Computed values

* Ga2AlN3 (space group Imm2), +2% uniaxial strain along [010], other dimensions held: DFT (r2SCAN) mean distance to the closest neighbouring atom 1.919 angstrom, min. Al–1NN distance 1.901 angstrom, maximum distance from Al to its first-shell neighbors 1.903 angstrom